{"compound": "an O vacancy with added Se near the interface of amorphous SiO2 on amorphous InGaZnO4", "system": "1.3 Å into the amorphous InGaZnO4 from interface 1", "method": "r2SCAN", "remark": "one site in one model; one charge is only metastable; the glass itself may hold the carrier; the passivant doesn't stay bonded at the defect; includes a wider rearrangement of the stack; an unsure charge correction; the same calculation in HSE06 missed its lab check", "Fermi level above the amorphous InGaZnO4 VBM at which charge states +5 and +4 have equal formation energy [eV]": -0.19}